DFT results

Within LAK on r²SCAN geometries, a Zn atom (bonded to 5 O at 1.86 to 2.26 Å) in amorphous Ga-Zn oxide (Ga:Zn = 1:1) (defect-free, quenched sample 8) (remark: such values missed their lab check; a learned potential made the glass; the sign means little, as η is near 1) is found to have a quadrupole coupling C_Q of ⁶⁷Zn of 25.5 MHz.

The band of the O-H stretch of hydrogen-bonded OH bonded to Hf and Si (one mode per cell) at the reacting site after the step Hf-O-H* + InMe3 → Hf-O-InMe2* + CH4 (earlier: HfCl4 binds at O-H and loses Cl as HCl, then H2O replaces the grafted group's Cl with OH, releasing HCl (three times)) on α-cristobalite SiO2(101) with 4.9 single silanols per nm² (1.6 nm² cell) was studied in PBEsol (remark: not checked against measurements; noisy force constants; the product may have lower forms), where its infrared intensity (per cell, field normal to the surface) equals 83 km/mol.

Sc on the Al site in TiAl3 (space group I4/mmm) (the lowest of the inequivalent sites) was studied in PBEsol on r²SCAN geometries (remark: not checked against measurements), where its solution energy (against bulk Sc and bulk Al) equals 0.49 eV.

Within r²SCAN+rVV10, Nb on the In site in InSb is found to have a Bader charge of the Nb atom (defect charge +1) of 1.08 e and a Bader charge of the Nb atom (defect charge 0) of 1.00 e.

the aqueous cleavage of the B-N bond of B(NH2)2-NHB(NH2)2 (a cluster model of boron nitride) by water (3 further explicit waters, in pure water, associative path) was studied in LC-ωPBE-D3(BJ)/SMD//B3LYP-D4 (remark: this method missed its lab check), where its Gibbs energy of the product complex relative to the separated reactants (25 °C) equals -11.9 kJ/mol.

A N–P defect pair (N_i–P_Si) in 4H-SiC (space group P63mc) (4H polytype, charge +1, C1 symmetry, local vibrational mode: the 3rd highest of 4) was studied in r2SCAN (remark: may lie within the host's longitudinal optical band), where its harmonic wavenumber equals 1009 cm-1 and its harmonic wavenumber (¹⁵N in place of ¹⁴N at the defect's N) equals 985 cm-1.

Within rev-vdW-DF2, TaCl5/Al3Ta(110) (Al termination, CH3CH(CH2)CH3 precoverage 3.6 nm⁻²) (1.4 nm² cell) (remark: this method missed its lab check on clean surfaces; the layer rearranges into a higher form than its reference, and a lower one may exist) is found to have an adsorption energy (negative if bound) of -0.45 eV and a change in adsorption energy from the clean surface (positive if weaker) of 1.85 eV.

Within PBEsol, the band of the Ga-O stretch of O bonded to Ga, In and Zn (mixed with the Zn-O stretch of O bonded to two Ga and two Zn; one mode per cell) at the reacting site after the step O-H* + ZnEt2 → O-ZnEt* + C2H6 on amorphous InGaZnO4 surface carrying 6.9 × 10¹⁴ OH/cm² (1.2 nm² cell) (remark: one small patch, and a learned potential made the glass; the product may have lower forms) is found to have a mean length of the stretching bonds of 1.902 Å.

The recoil ejection of O from the surface of chlorinated monoclinic HfO2(-111), with 2.3 terminal Cl and 6.9 bridging Cl per nm² (kick 25° from the outward normal at a random open azimuth to the O atom, which has 3 O-Hf bonds to the surface and lies 2.20 Å below the highest atom, 1.31 nm² cell at 0 K) was studied in r2SCAN, where its mean length of its O-Hf bonds to the surface (before the kick) equals 2.03 Å, its Bader charge of the kicked O (before the kick) equals -1.25 e and its mean Bader charge of the Hf bonded to it (before the kick) equals 2.57 e.

A Zn atom (with a share of the trapped electrons; neighbours O at 1.98, 2.04 and 2.09 Å; nearest metal Zn at 2.44 Å; 2.46 Å from the defect) at interstitial H (charge -1; as a hydroxyl; nearest metals Zn at 2.4 Å, Zn at 2.5 Å, Zn at 2.5 Å, Zn at 2.8 Å and Zn at 3.1 Å) in a-GaZnO (Ga:Zn = 1:5) was studied in r2SCAN (remark: such values missed their lab check; a learned potential made the glass; it may ionize in a larger cell; metals trap two of the electrons, and in HSE06 such forms are almost never as stable as charge +1), where its quadrupole coupling C_Q of ⁶⁷Zn equals -12.8 MHz and its field-gradient asymmetry η equals 0.40.

Within harmonic transition-state theory on rev-vdW-DF2, the dissociation of adsorbed N2H4 into adsorbed NH2NH and H on Cl-precovered Ir(111) (7.8 Cl atoms per nm²) (1.03 nm² cell) (remark: this method missed its lab check on clean surfaces' barriers; the barrier may be too high, as the path starts above the reactants' lowest state; the layer rearranges into a higher form than its reference, and a lower one may exist; the search may have missed a lower arrangement of the layer; any barrier to entering the layer is left out) is found to have a log10 of the reaction probability per collision from the gas (300 °C, if the layer doesn't block it) of -0.1.

solid Sn(C7H5O2)2(Me)2 (C7H5O2 has SMILES O=c1cccccc1[O-]) (molecular crystal, space group P21/c, 4 formula units per primitive cell) was studied in rev-vdW-DF2 (remark: this method missed its lab check on differences between like compounds; this functional's sublimation energies depend on the pseudopotentials), where its static sublimation energy (no vibrations) equals 137.0 kJ/mol, its sublimation enthalpy at 298 K equals 131.3 kJ/mol, its energy to separate the crystal into unrelaxed molecules equals 145.1 kJ/mol and its energy change of a free molecule on relaxing from its shape in the crystal equals -8.1 kJ/mol.

the third intermediate in the aqueous cleavage of the Si-O bond of Si(OH)3-OH by HF with H3PO4 (3 further explicit waters, etchant at 1 mol/L, its parts already together, associative path; at this point: adduct) was studied in ωB97M-V/SMD//B3LYP-D4, where its Si-O Wiberg bond order (bond to the leaving group) equals 0.41, its intrinsic atomic orbital charge on the central Si equals 1.93 e, its intrinsic atomic orbital charge on the leaving O equals -0.73 e and its Si-F Wiberg bond order (new bond) equals 0.52.

the TiSi2(111) surface reaction SiHCl3* → SiCl3* + H* (C54 structure, Si-terminated slab, 13.2 at./nm² of preadsorbed F) (1.36 nm² cell) was studied in rev-vdW-DF2 (remark: this method missed its lab check on clean surfaces' barriers; the barrier may be too high, as the path starts above the reactants' lowest state; the surface itself rearranges; counts from the reactant's rearranged layer; the top may be too high, as its layer is in a higher form than the reactant's; the search may have missed a lower arrangement of the layer; may include a further rebuilding of the surface; the layer is metastable), where its energy of the transition state relative to the gas-phase reactant equals 1.82 eV.

Ir on the Ti site in rutile TiO2 (space group P42/mnm) (net spin 3 μB at charge +2 and 2 μB at charge +1) was studied in HISS (remark: depends on the cell's size; this method missed its lab check), where its transition level above valence band (+2/+1) equals 1.24 eV and its transition level below conduction band (+2/+1) equals 2.91 eV.

the reaction Rh(EtCp)(chd)* → Rh(chd)* + (EtCp)* on Rh(111) precovered with 7.6 CO per nm² (1.57 nm² cell, chd: 1,3-cyclohexadiene) was studied in harmonic transition-state theory on RPBE//rev-vdW-DF2 (remark: a lower path may have been missed; any barrier to entering the layer is left out; DFT didn't follow the whole path; may be too fast, as any rise to the separated fragments isn't counted), where its log10 of the reaction probability per collision from the gas (300 °C, if the layer doesn't block it) equals -20.7.